First-principles data

## HfSi3O8 [C222]
HSE06 results
calculated band gap: 6.54 eV

## Ca<sub>2</sub>NCl [P-3m1]
GW (G0W0@PBEsol) results
calculated band gap: 3.32 eV

## CdMgCl4, 2D form
HSE06@PBE results
calculated band gap: 5.81 eV

## KLi<sub>6</sub>BiO<sub>6</sub> [R-3m], +1% uniaxial strain along [1-100]
HSE06@PBE results
calculated band gap: 2.95 eV

## Ag<sub>2</sub>Cl<sub>3</sub> [R-3c]
r2SCAN results
calculated band gap: 0.00 eV

## In3AlO6 [R3], -2.4% uniaxial strain along [0001]
HSE06@PBE results
calculated band gap: 3.14 eV

## Y<sub>2</sub>O<sub>3</sub> [P-42<sub>1</sub>c], +1.6% biaxial strain in the (110) plane
HSE06@PBE results
calculated band gap: 4.88 eV
measured: unstrained Y2O3 (Ia-3): band gap = 5.6 eV (approximate value)

## rock-salt YAs [Fm-3m]
HSE06 results
calculated band gap: 0.00 eV

## TlBiOSe [P4/mmm]
PBE results
calculated band gap: 0.00 eV

## HfSiO<sub>4</sub> [P2<sub>1</sub>], -3% biaxial strain in the (001) plane
B3LYP+D3(BJ) results
calculated band gap: 6.61 eV
measured: unstrained HfSiO4 (amorphous): band gap = 6.0 eV

## TaNb<sub>3</sub>VN<sub>5</sub> [R3m], at 8 GPa
r2SCAN results
calculated band gap: 0.00 eV

## LaMnSi<sub>2</sub> [Cmcm], -3% biaxial strain in the (100) plane
LDA results
calculated band gap: 0.00 eV